Computed values

crystal, case, method, remark, result
"loss of H from cyclo[C(C(CH2)2)CH(O)CHC(CH2)CHCH]* to the surface, giving cyclo[C(C(CH2)2)CH(O)CHC(CH)CHCH]* + H*, on Ru(0001)", -, optB88-vdW//rev-vdW-DF2, not checked against measurements, "reaction energy relative to isolated adsorbed species, without coadsorbate interactions 0.55 eV"
clean Mo(110), "reaction SiMe3* → SiMe2* + Me* (further dissociation; following SiMe3(NMe2) → SiMe3* + NMe2*; the grafted Si is bonded to three Mo of the surface), slab model with a 1.12 nm² lateral cell", rev-vdW-DF2//r²SCAN+rVV10, not checked against measurements, "ΔE_rxn 0.08 eV; energy of reaction to the product, lowest-energy site found -0.27 eV"